DFT results

| Compound | Case | Theory | Remark | Result |
|---|---|---|---|---|
| free-standing (001)-cut slab of Pbca TiO2 (brookite) containing 3 layers of metal atoms | Miller indices referred to a 9.2 × 5.4 × 5.1 Å cell, clean surface | r2SCAN+rVV10 | not checked against measurements; it may have no barrier to the lower form; only metastable; the k-mesh can miss a band edge | electron affinity (from the bulk band edge, mean of both faces) 4.73 eV |
| free-standing (110) slab of nonpolar orthorhombic (Pbcn) HfO2 with 3 cation layers | Miller indices referred to a 4.9 × 5.7 × 5.2 Å cell, clean surface | one-shot HSE06 on r2SCAN+rVV10 orbitals and geometries | not checked against measurements; the k-mesh can miss a band edge | electron affinity (from the bulk band edge, mean of both faces) 1.24 eV |
| a free-standing (011) film of 12 cation layers cut from polar orthorhombic (Pca21) ZrO2 | polar axis c, with 1 × (F⁻ added on the positive face and O replaced by F on the negative face) per 38 Å² cell | one-shot HSE06 on r2SCAN+rVV10 orbitals and geometries | not checked against measurements; the k-mesh can miss a band edge | electron affinity (from the bulk band edge, polarization's positive face) 3.68 eV; electron affinity (from the bulk band edge, polarization's negative face) 1.60 eV |
| a free-standing (001) film of 3 cation layers cut from polar orthorhombic (Pca21) Hf0.5Zr0.5O2 | polar axis c, Hf and Zr in alternate planes, bare | HSE06 on r2SCAN+rVV10 geometries | not checked against measurements; it may have no barrier to the lower form; only metastable; the k-mesh can miss a band edge | electron affinity (from the bulk band edge, polarization's positive face) 1.24 eV; electron affinity (from the bulk band edge, polarization's negative face) 3.82 eV |
| freestanding (0001)-oriented α-Al2O3 (corundum structure, R-3c) film 8 cation layers thick | indices for (a, b, c) = (4.8, 4.8, 13.0) Å, 3 H2O(ads) per 20 Å² on each side | one-shot HSE06 on r2SCAN+rVV10 orbitals and geometries | not checked against measurements; sensitive to the arrangement of H; the k-mesh can miss a band edge | electron affinity (from the bulk band edge, mean of both faces) -1.62 eV |
| a free-standing (0001) film of 6 cation layers cut from wurtzite (P63mc) AlN | 2×2 cell, with 3 × (Cl⁻ added on the positive face and H⁺ added on the negative face) per 33 Å² cell | r2SCAN+rVV10 | not checked against measurements; sensitive to the arrangement of H; the k-mesh can miss a band edge | electron affinity (from the bulk band edge, polarization's positive face) 3.79 eV; electron affinity (from the bulk band edge, polarization's negative face) -0.64 eV |
| 5-cation-layer CeO2(110) slab (fluorite, Fm-3m) in vacuum | clean slab | HSE06 on r2SCAN+rVV10 geometries | not checked against measurements; the k-mesh can miss a band edge | electron affinity (from the bulk band edge, mean of both faces) 2.58 eV |
| free-standing wurtzite (P6_3mc) ZnO(0001) slab with 2 cation layers | 2×2 supercell, 2 F⁻ adsorbed on the positive surface and as many H⁺ on the negative surface per 36 Å² cell | HSE06 on r2SCAN+rVV10 geometries | not checked against measurements; sensitive to the arrangement of H; the k-mesh can miss a band edge | electron affinity (from the bulk band edge, polarization's positive face) 5.14 eV; electron affinity (from the bulk band edge, polarization's negative face) 3.53 eV |
| freestanding 6-cation-layer (001) slab cleaved from bulk C2/m β-Ga2O3 | indexed on a 12.2 × 3.0 × 5.8 Å cell, 2×1 cell, with 1 × (O replaced by 2 Cl) on each face per 37 Å² cell | one-shot HSE06 on r2SCAN+rVV10 orbitals and geometries | not checked against measurements; the k-mesh can miss a band edge | electron affinity (from the bulk band edge, mean of both faces) 4.62 eV |
| free-standing rs-MgO(100) (bulk space group Fm-3m, thickness of 8 cation layers) | 2×2 in-plane cell, uptake of 1 H2O per face per 35 Å² | r2SCAN+rVV10 | not checked against measurements; sensitive to the arrangement of H; the k-mesh can miss a band edge | electron affinity (from the bulk band edge, mean of both faces) -0.20 eV |
| free-standing (11-20) film of 5 cation layers cut from hexagonal (P-3m1) La2O3 | Miller indices referred to a 3.9 × 3.9 × 6.1 Å cell, clean surface | r2SCAN+rVV10 | not checked against measurements; the k-mesh can miss a band edge | electron affinity (from the bulk band edge, mean of both faces) 0.17 eV |
| a free-standing (110) film of 4 cation layers cut from rutile (P42/mnm) SnO2 | at -2% biaxial strain, bare | one-shot HSE06 on r2SCAN+rVV10 orbitals and geometries | not checked against measurements; a one-shot gap may be too wide; the k-mesh can miss a band edge | electron affinity (from the bulk band edge, mean of both faces) 6.22 eV |